DFT results

crystal & case & functional & remark & E$_{B}$(C 1s) (adsorbate-free surface E$_{vac}$ = 0, calibrated to one experimental line) [eV] \\
\hline
bare a-InGaZnO$_{4}$ surface & C atom (bonded to 3 H and C; one of 2 alike) of intact adsorbed ZnEt2, coverage 0.86 per nm² & r2SCAN ΔSCF on r2SCAN+rVV10 geometries & its lab check passed, but had no case like this; one small patch, and a learned potential made the glass; at best metastable, as a reacted form is lower & 290.15 \\